Calculated properties

compound  space group  functional  result
DyPaSe4  C2/m  r²SCAN+rVV10  Pa–Se nearest-neighbor distance 2.73 Å; Dy–Se nearest-neighbor distance 2.85 Å
Cs3CrH6  Fm-3m  DFT-r2SCAN  magnetic moment 0.00 Bohr magnetons per atom